Crystal & System & Method & Remark & Result \\
\hline
an O vacancy with added N near the interface of amorphous Al2O3 on amorphous In3GaZn2O8 & 0.4 Å into the amorphous Al2O3 from interface 2 & HSE & one site in one model & total spin moment in charge state +3 2 Bohr magnetons; length of the shortest bond formed by the N atom, with O, charge state +3 1.233 angstrom; IAO charge of the N atom, charge state +3 -0.20 e; max. Hirshfeld spin per atom (N, q = +3) 1.15 Bohr magnetons \\
Ir adatom on a free-standing InSe monolayer containing a single top-layer Se vacancy & in its most strongly bound position & r2SCAN+rVV10 & - & net magnetic moment (spin) 1 Bohr magnetons \\
F_Se in free-standing monolayer 2H-MoSe$_2$ & - & HSE & such sites, shapes and spins missed their lab check & N_↑ − N_↓ (q = +1) 0.0 Bohr magnetons; F–Mo bond length to the nearest neighbor (q = +1) 2.20 angstrom; q$_{Bader}$(F), charge state +1 -0.74 e; N_↑ − N_↓ (q = 0) 1 Bohr magnetons; F–Mo bond length to the nearest neighbor (q = 0) 2.14 angstrom; q$_{Bader}$(F), charge state 0 -0.75 e \\
one Xe atom on free-standing monolayer h-BN with a ten-atom hole (two fused rings) whose 8 rim atoms each carry one H & the relaxed defect's two sides differ, and one is called the upper, in its physisorption well on the upper side & r2SCAN+rVV10 & - & net spin moment 0.00 Bohr magnetons \\
V_GaH_2 near the interface of amorphous HfO$_2$ on amorphous InGa$_3$Zn$_2$O$_8$ & 3.0 Å from interface 1 on the amorphous InGa$_3$Zn$_2$O$_8$ side & HSE & one site in one model & total spin moment in charge state 0 1 Bohr magnetons; max. Hirshfeld spin per atom (O, q = 0) 0.82 Bohr magnetons \\
an O vacancy with added N near the interface of amorphous SiO2 on amorphous InGaZnO4 & 6.4 Å into the amorphous InGaZnO4 from interface 1 & HSE & one site in one model & total spin moment in charge state -1 0.00 Bohr magnetons; length of the shortest bond formed by the N atom, with Ga, charge state -1 1.883 angstrom; IAO charge of the N atom, charge state -1 -1.09 e \\
one N atom on unsupported pristine single-layer graphene & at the saddle point for passage through the sheet & HSE06-D3(BJ) on r2SCAN+rVV10 geometries & bonds of the sheet break open; the spin state depends on the k-mesh & net spin moment 1 Bohr magnetons \\
O_i near the a-HfO$_2$/a-InGaZnO$_4$ interface & 0.5 Å into the amorphous HfO2 from interface 1, bonded to 1 Hf + 1 O + 1 Zn at charge 0, bonded to 1 Hf + 1 In + 1 Zn at charge -2 & HSE & one site in one model & total spin moment in charge state 0 0.00 Bohr magnetons; shortest bond length of the O atom, to O, charge state 0 1.455 angstrom; IAO charge of the O atom, charge state 0 -0.54 e \\
interstitial H near the interface of orthorhombic Hf0.5Zr0.5O2(100) on amorphous SiO2 & 2.8 Å into the amorphous SiO2 from interface 2, bonded to 1 O at charge +1, bonded to 1 Si + 1 Zr at charge -1 & HSE & one site in one model & total spin moment in charge state 0 1 Bohr magnetons; IAO charge of the H atom, charge state 0 0.01 e; max. Hirshfeld spin per atom (H, q = 0) 0.90 Bohr magnetons \\
Si dangling bond bonded to two O atoms and one Si atom near the interface between SiO$_2$ and Si(111) & 1.4 Å from interface 1 on the amorphous SiO$_2$ side & HSE & one site in one model & total spin moment in charge state 0 1 Bohr magnetons; length of the shortest bond formed by the Si atom, with O, charge state 0 1.647 angstrom; IAO charge of the Si atom, charge state 0 0.99 e; max. Hirshfeld spin per atom (Si, q = 0) 0.57 Bohr magnetons \\
missing nitrogen atom near the interface of Al$_{0.25}$Ga$_{0.75}$N coherently grown on GaN(0001) & 6.2 Å deep in GaN from interface 2, the N-polar (000-1) face of GaN in contact with Al$_{0.25}$Ga$_{0.75}$N, 4-fold Ga coordinated & HSE & one site in one model & total spin moment in charge state +1 0.00 Bohr magnetons; closest Ga–Ga distance across the vacancy at charge +1 3.21 angstrom \\
CH2 on Se's site in free-standing monolayer 2H-WSe2 & - & HSE & such sites, shapes and spins missed their lab check & N_↑ − N_↓ (q = 0) 0.0 Bohr magnetons; N_↑ − N_↓ (q = -1) 1 Bohr magnetons \\
substitutional B on a threefold-coordinated C site with three Si neighbors near the 4H-SiC/SiO$_2$ interface (polar faces) & d = 0.9 Å into 4H-SiC, interface 2: SiO$_2$/C-face 4H-SiC(000-1) & HSE & one site in one model & total spin moment in charge state -2 0.00 Bohr magnetons; length of the shortest bond formed by the B atom, with Si, charge state -2 1.873 angstrom; IAO charge of the B atom, charge state -2 -1.21 e \\
Cu adatom on free-standing monolayer h-BN & - & HSE & such sites, shapes and spins missed their lab check & N_↑ − N_↓ (q = +1) 0.0 Bohr magnetons; Cu–N bond length to the nearest neighbor (q = +1) 2.25 angstrom; q$_{Bader}$(Cu), charge state +1 0.72 e; N_↑ − N_↓ (q = 0) 1 Bohr magnetons; Cu–N bond length to the nearest neighbor (q = 0) 2.31 angstrom; q$_{Bader}$(Cu), charge state 0 0.00 e \\
a Si dangling bond (backed by two Si and one O) with B in place of the Si near the interface of Al2O3 on Si(001) & 0.6 Å into the Si from interface 2, the lower (001) face of Si against Al2O3 & HSE & one site in one model & total spin moment in charge state -1 1 Bohr magnetons; length of the shortest bond formed by the B atom, with O, charge state -1 1.531 angstrom; IAO charge of the B atom, charge state -1 -0.31 e; max. Hirshfeld spin per atom (B, q = -1) 0.41 Bohr magnetons \\
N/1H-WS$_2$ (one N atom, pristine free-standing monolayer) & at its deepest site & RPBE-D3(0) on r2SCAN+rVV10 geometries & a lower state that displaces an atom of the sheet isn't counted & net spin moment 1 Bohr magnetons \\
defect complex V_O + 2 H near the heterointerface of an amorphous HfO$_2$ film on amorphous InGaZn$_4$O$_7$ & 1.8 Å from interface 1 on the amorphous HfO$_2$ side & HSE & one site in one model & total spin moment in charge state +2 0.00 Bohr magnetons \\
one H2 molecule on free-standing graphene with a single C vacancy & in the van der Waals well & rev-vdW-DF2 on r2SCAN+rVV10 geometries & the molecule can also react with the sheet & net spin moment 1.86 Bohr magnetons \\
a Ga vacancy near the interface of pseudomorphic Al0.5Ga0.5N on GaN(0001) & 6.0 Å into the Al0.5Ga0.5N from interface 2, the N face, (000-1), of GaN against Al0.5Ga0.5N, at a site bonded to 4 N & HSE & one site in one model; the defect moves or rebonds away from this site & total spin moment in charge state +3 0.00 Bohr magnetons; closest N–N distance across the vacancy at charge +3 1.26 angstrom \\
N vacancy with added 2 H near the interface of SiO2 on GaN(1-100) & z = 0.5 Å into GaN, with z = 0 at interface 1 & HSE & one site in one model; the defect moves or rebonds away from this site & total spin moment in charge state -1 0.00 Bohr magnetons \\
H interstitial at the SiO$_2$/Si$_{0.75}$Ge$_{0.25}$(110) interface (Si$_{0.75}$Ge$_{0.25}$ strained to Si) & site in a-SiO$_2$ at 5.2 Å from interface no. 2, bound to 1 O in the +1 state and to 1 Si in the -1 state & HSE & one site in one model; its depth differs with its charge & total spin moment in charge state -1 0.00 Bohr magnetons; length of the shortest bond formed by the H atom, with Si, charge state -1 1.535 angstrom; IAO charge of the H atom, charge state -1 -0.28 e \\
Ga dangling bond (backed by three N) with added Cl near the interface of Al2O3 on Al0.25Ga0.75N(0001) & Al$_2$O$_3$/Al$_{0.25}$Ga$_{0.75}$N interface 1, gallium-polar (0001) orientation of the Al$_{0.25}$Ga$_{0.75}$N, 0.8 Å into the Al$_{0.25}$Ga$_{0.75}$N & HSE & one site in one model & total spin moment in charge state +1 1 Bohr magnetons; length of the shortest bond formed by the Cl atom, with Ga, charge state +1 2.324 angstrom; IAO charge of the Cl atom, charge state +1 0.06 e; max. Hirshfeld spin per atom (Cl, q = +1) 0.43 Bohr magnetons \\
Rh on Pt's site in free-standing monolayer 1T-PtS2 & - & HSE & the spin is unsure; such sites, shapes and spins missed their lab check & N_↑ − N_↓ (q = +1) 2 Bohr magnetons \\
(OH)_S defect in isolated 1L 1T-ZrS$_2$ & - & HSE & a carrier spreads over the cell; such sites, shapes and spins missed their lab check & N_↑ − N_↓ (q = 0) 1 Bohr magnetons \\
Co_S in free-standing monolayer 2H-WS$_2$ & - & HSE & the spin is unsure; such sites, shapes and spins missed their lab check & N_↑ − N_↓ (q = -1) 2 Bohr magnetons \\
single Se atom interacting with a free-standing graphene sheet with one C vacancy & at the saddle point for passage through the sheet & r2SCAN+rVV10 & - & net spin moment 0.00 Bohr magnetons \\
Si dangling bond (backed by one Ge, one O and one Si) with As in place of the Si near the interface of HfO2/SiO2 on Si0.75Ge0.25(001) strained to Si & 0.6 Å into the Si$_{0.75}$Ge$_{0.25}$ from interface 1, its upper (001) face against SiO$_2$ & HSE & one site in one model & total spin moment in charge state -2 0.00 Bohr magnetons; length of the shortest bond formed by the As atom, with Si, charge state -2 2.31 angstrom; IAO charge of the As atom, charge state -2 -0.39 e \\
W_In-H complex near the amorphous Al$_2$O$_3$/bixbyite In$_2$O$_3$(001) interface & at a depth of 0.9 Å from interface 1 in bixbyite In$_2$O$_3$ & HSE & one site in one model; the passivant doesn't stay bonded at the defect; its depth differs with its charge & total spin moment in charge state +3 1 Bohr magnetons; max. Hirshfeld spin per atom (W, q = +3) 0.75 Bohr magnetons \\
N dangling bond (backed by two Si) with added H near the interface of SiO2 on Si3N4 & 6.6 Å from interface 2 on the amorphous Si$_3$N$_4$ side & HSE & one site in one model & total spin moment in charge state +1 1 Bohr magnetons; max. Hirshfeld spin per atom (N, q = +1) 0.42 Bohr magnetons \\
one argon atom on free-standing single-layer hexagonal BN containing a single nitrogen vacancy & at the permeation transition state, relaxed defect with two inequivalent sides, one labeled upper & HSE06-D3(BJ) on r2SCAN+rVV10 geometries & - & net spin moment 1 Bohr magnetons; size of the largest atomic moment that opposes the main one (in its PAW sphere) 0.35 μB; size of the largest atomic moment (in its PAW sphere) 0.37 μB; calculated occupied–unoccupied gap at the Brillouin-zone centre (71-atom periodic sheet) 2.79 eV \\
O-vacancy defect near the interface of an amorphous HfO$_2$ film on amorphous In$_3$GaZn$_2$O$_8$ & d = 6.4 Å from interface 1 into a-In$_3$GaZn$_2$O$_8$, first shell 1 Ga / 2 In / 1 Zn & HSE & one site in one model & total spin moment in charge state +1 1 Bohr magnetons; shortest interatomic distance across the vacant site, Ga-In, for charge state q = +1 3.25 angstrom; max. Hirshfeld spin per atom (Ga, q = +1) 0.36 Bohr magnetons \\
a Si dangling bond (backed by two Si and one O) with added F near the interface of HfO2/nitrided SiO2 on Si(001) & 0.4 Å into the Si from interface 4, the lower (001) face of Si against SiO2 & HSE & one site in one model & total spin moment in charge state 0 0.00 Bohr magnetons; length of the shortest bond formed by the F atom, with Si, charge state 0 1.596 angstrom; IAO charge of the F atom, charge state 0 -0.54 e \\